DFT results

a free-standing (101) film of 6 cation layers cut from tetragonal (P42/nmc) ZrO2, indexed on a 3.6 × 3.6 × 5.2 Å cell, bare, doped with 1 Al for Zr and 1 interstitial H per 45 Å² cell, dopants in the middle layers | r2SCAN on r2SCAN+rVV10 geometries (remark: not checked against measurements; the doped film is only metastable) | dopant solution energy (sources: corundum and H2O, sink: monoclinic ZrO2): 1.262 eV per Al | absolute value of the change in the vacuum potential jump on dopant incorporation: 0.11 eV
slab model of the monoclinic HfO2 (-111) surface (P21/c, free-standing, 6 cation layers), clean surfaces, 2 Al substituting for Hf and 1 O vacancy per 44 Å² cell, dopants in the subsurface (second) cation layer | one-shot HSE06 on r2SCAN+rVV10 orbitals and geometries (remark: not checked against measurements) | energy to dissolve Al from α-alumina, with the displaced host cations forming monoclinic HfO2: 1.162 eV per Al